Calculated properties

The (110) surface of VGeO4 [I41md] (8.9 Å film) was studied in DFT (PBEsol), where its magnetic moment equals 0.2 μB/atom.

Within DFT (r2SCAN), Rh₂Ti [No. 65] is found to have a formation energy of -0.8 eV/atom.

HfSiSe₄ [No. 88] was studied in hybrid DFT (HSE06), where its formation energy equals -0.8 eV/atom.

Within MS-B86bl, a neutral W-on-Ti antisite in TiWB2 [Amm2] (28-atom cell, from the pure elements) (remark: doubtful: it includes the strain energy of another functional's geometry) is found to have a formation energy of 1.4 eV.

Within PBEsol+DMFT, Bi substituting for Mn in LiCu3MnSe4 [P-43m] (1 in 4) is found to have a largest lasting moment of a d shell in the paramagnet of 3.637 μB and a largest instantaneous moment of a d shell of 3.816 μB.

A neutral Rh-on-Ge antisite defect in PtRhGe [No. 216] (24-atom supercell) was studied in PBEsol+DMFT, where its largest lasting moment of a d shell in the paramagnet equals 0.210 μB and its largest instantaneous moment of a d shell equals 1.290 μB.

N replacing P (site 3 of 4) in ordered In₀.₁₂₅Ga₀.₈₇₅P [No. 38] (sublattice concentration 1/16) was studied in r2SCAN+D4, where its substitution energy equals 1.2 eV.

Within hybrid DFT (HSE06), NH₄At (110) [No. 215] (film 12.3 angstroms in thickness) is found to have a surface energy of 0.1 J/m2.

Au substituting for Ni in wolframite-type NiMoO4 [P2/c] (1 in 4) was studied in DFT (r2SCAN) (remark: not the ground state), where its lattice constant a equals 4.639 Å, its lattice constant b equals 5.770 Å, its lattice constant c equals 4.912 Å, its mean distance from the doped site to its 6 nearest neighbours equals 2.200 Å and its change in volume per atom equals 4.478 %.

Within OFR2, Cu₁₀Pt₂PdCo [No. 6] (remark: doubtful: it includes the strain energy of another functional's geometry) is found to have a formation energy of 0.0 eV/atom.

NiMnSrGe₂ [No. 119] was studied in PBEsol+DMFT, where its largest lasting moment of a d shell in the paramagnet equals 2.431 μB and its largest instantaneous moment of a d shell equals 2.925 μB.

CrWNb₂C₂ (110) [No. 99] (film 4.4 angstroms in thickness) was studied in DFT (PBEsol), where its surface energy equals 2.6 J/m2.